First-principles data

| Formula | Space group | Functional | Average volume per atom [Å³/atom] |
|---|---|---|---|
| C40H20F8N4O8 | P-1 | r2SCAN+rVV10 | 9.9 |
| Mg2Ir2Al | Immm, No. 71 | DFT (r2SCAN) | 16.8 |
| Sr2Ni3Sn2 | Pmma, No. 51 | DFT (r2SCAN) | 22.6 |
| ScCo2Zn10 | Cmcm, No. 63 | DFT (r2SCAN) | 14.1 |